Crystal  Symmetry  Theory  Result
orthorhombic LuFeO3  Pnma  r2SCAN+U  electron occupation of the 5d subshell per lutetium atom 1.2; normalized first moment of the occupied Lu 5d projected density of states about the VBM -3.19 eV; electron occupation of the 4f subshell per lutetium atom 14; normalized first moment of the occupied Lu 4f projected density of states about the VBM -2.21 eV; electron occupation of the 3d subshell per iron atom 5.7; normalized first moment of the occupied Fe 3d projected density of states about the VBM -5.42 eV
Fe₂Pt  C2/m  DFT (r2SCAN)  electron occupation of the 3d subshell per iron atom 6.7; barycentre of the filled part of the Fe 3d band referenced to the Fermi energy -2.97 eV; electron occupation of the 5d subshell per platinum atom 9.0; barycentre of the filled part of the Pt 5d band referenced to the Fermi energy -3.90 eV
La₂CuN₂F₂  I4/mmm  DFT (r2SCAN)  electron occupation of the 5d subshell per lanthanum atom 1.2; barycentre of the filled part of the La 5d band referenced to the Fermi energy -4.07 eV; electron occupation of the 4f subshell per lanthanum atom 0.2; barycentre of the filled part of the La 4f band referenced to the Fermi energy -2.91 eV; electron occupation of the 3d subshell per copper atom 9.3; barycentre of the filled part of the Cu 3d band referenced to the Fermi energy -3.53 eV
Cr₄Rh₂Ir₃  C2/m  DFT (r2SCAN)  electron occupation of the 3d subshell per chromium atom 4.9; barycentre of the filled part of the Cr 3d band referenced to the Fermi energy -2.05 eV; electron occupation of the 4d subshell per rhodium atom 8.2; barycentre of the filled part of the Rh 4d band referenced to the Fermi energy -3.02 eV; electron occupation of the 5d subshell per iridium atom 7.9; barycentre of the filled part of the Ir 5d band referenced to the Fermi energy -3.35 eV
Sr₃W₂N₆  I4/mmm  DFT (r2SCAN)  electron occupation of the 5d subshell per tungsten atom 3.6; barycentre of the filled part of the W 5d band referenced to the Fermi energy -4.95 eV; electron occupation of the 2p subshell per nitrogen atom 4.3; barycentre of the filled part of the N 2p band referenced to the Fermi energy -3.56 eV
C₁₅H₁₁BrN₂O  P1̄  r2SCAN+rVV10  electron occupation of the 2p subshell per nitrogen atom 3.7; normalized first moment of the occupied N 2p projected density of states about the VBM -4.89 eV; electron occupation of the 4p subshell per bromine atom 5.0; normalized first moment of the occupied Br 4p projected density of states about the VBM -2.35 eV
Ba₆Bi₂AsP  P2₁/c  r2SCAN+rVV10  electron occupation of the 4s subshell per arsenic atom 1.8; normalized first moment of the occupied As 4s projected density of states about the VBM -8.65 eV; electron occupation of the 4p subshell per arsenic atom 5.0; normalized first moment of the occupied As 4p projected density of states about the VBM -0.70 eV; electron occupation of the 3p subshell per phosphorus atom 5.0; normalized first moment of the occupied P 3p projected density of states about the VBM -0.79 eV
Ce2CoRu3  R-3m  DFT (r2SCAN)  electron occupation of the 4d subshell per ruthenium atom 7.3; barycentre of the filled part of the Ru 4d band referenced to the Fermi energy -2.32 eV
Mn₃SeI₇  P3m1  r2SCAN+U+rVV10  electron occupation of the 3d subshell per manganese atom 5.2; barycentre of the filled part of the Mn 3d band referenced to the Fermi energy -4.26 eV; electron occupation of the 4p subshell per selenium atom 4.6; barycentre of the filled part of the Se 4p band referenced to the Fermi energy -2.58 eV; electron occupation of the 5p subshell per iodine atom 5.3; barycentre of the filled part of the I 5p band referenced to the Fermi energy -2.12 eV
C₂₀H₂₂CuO₄  P1̄  r2SCAN+rVV10  electron occupation of the 3d subshell per copper atom 9.2; normalized first moment of the occupied Cu 3d projected density of states about the VBM -2.39 eV; electron occupation of the 1s subshell per hydrogen atom 0.7; normalized first moment of the occupied H 1s projected density of states about the VBM -5.30 eV; electron occupation of the 2p subshell per carbon atom 2.8; normalized first moment of the occupied C 2p projected density of states about the VBM -5.26 eV
Y2Au3Al4Sn  P-4m2  DFT (r2SCAN)  electron occupation of the 4d subshell per yttrium atom 2.1; barycentre of the filled part of the Y 4d band referenced to the Fermi energy -2.34 eV; electron occupation of the 5d subshell per gold atom 9.5; barycentre of the filled part of the Au 5d band referenced to the Fermi energy -5.81 eV; electron occupation of the 3p subshell per aluminum atom 2.4; barycentre of the filled part of the Al 3p band referenced to the Fermi energy -3.61 eV
Mn₂RuZnN  P4/mmm  DFT (r2SCAN)  electron occupation of the 2p subshell per nitrogen atom 4.2; barycentre of the filled part of the N 2p band referenced to the Fermi energy -6.81 eV